First-principles data

compound, system, theory, remark, result
As-vacancy defect near the interface between Al2O3 and In0.5Ga0.5As(110), "9.1 Å into the In0.5Ga0.5As from interface 2, the lower (110) face of In0.5Ga0.5As against Al2O3, site bonded to 2 Ga + 2 In", DFT-r2SCAN, one site in one model; the same calculation in HSE06 missed its lab check, U_eff (q = +2) -0.48 eV; U_eff (q = +1) 1.26 eV; U_eff (q = 0) -0.24 eV; U_eff (q = -1) 0.61 eV
near-interface In vacancy at Al2O3 on In-terminated InP(001), "9.4 Å into the InP from interface 2, the lower cation-terminated (001) face of InP against Al2O3, at a site bonded to 4 P", HISS, one site in one model; the defect moves or rebonds away from this site; the same calculation in HSE06 missed its lab check, U_eff (q = 0) 0.09 eV; U_eff (q = -1) -0.85 eV; U_eff (q = -2) 0.61 eV
near-interface oxygen interstitial in SiO2/4H-SiC(1-100), "0.0 Å into 4H-SiC from interface 2, bonded to 1 C + 1 Si at charge +1 and to 2 Si at charge -2", TASK, one site in one model; its rebonding leaves an atom further out short of a bond; the defect moves or rebonds away from this site; its depth differs with its charge; the same calculation in HSE06 missed its lab check, U_eff (q = -1) 1.17 eV
Ga vacancy (V_Ga) near the heterojunction of pseudomorphic Al0.25Ga0.75N with GaN(0001), "Al0.25Ga0.75N side of interface 2, which is the N-polar (000-1) face of GaN, 3.5 Å in, 4 N nearest neighbours", TASK, one site in one model; the defect moves or rebonds away from this site; includes a wider rearrangement of the stack; the same calculation in HSE06 missed its lab check, U_eff (q = +3) 0.97 eV
an O vacancy near the interface of orthorhombic HfO2(100) on amorphous SiO2, "4.5 Å into the orthorhombic HfO2 from interface 1, at a site bonded to 3 Hf", DFT-HSE06, one site in one model; a nearby site is lower; a lower state of another sort isn't counted; this method missed its lab check, U_eff (q = +1) 0.28 eV